Computed values

Q: What does transition-state theory on r2SCAN+rVV10 (no better than guessing on published processes) give for the initial uptake of Ge2H6 with no inhibitor on Si(100) (bare, buckled dimers, p(2×2)) vs. SiO$_{2}$ (amorphous, 4.1 OH nm⁻²) (precursor at 10 Pa) (remark: this method missed its lab check on sticking probabilities; first steps on ideal surfaces, not a film's selectivity; one patch of a glass that a learned potential made; the slab has a lower form; this approach missed its lab check on selectivity)?
A: The base-10 logarithm of the relative uptake rate on bare silicon versus SiO$_{2}$ at 400 °C is 13.4 and the base-10 logarithm of the relative uptake rate on bare silicon versus SiO$_{2}$ at 500 °C is 11.9.